DFT results

According to r2SCAN+rVV10, KTlReCl6 [P-31c] has an electron effective mass m* of 11.00 m₀.
According to HSE06, NH4C2HO4 [P21/c, #14] has a computed smallest direct gap of 4.94 eV and a bandgap calculated with spin–orbit coupling (SOC) of 4.81 eV.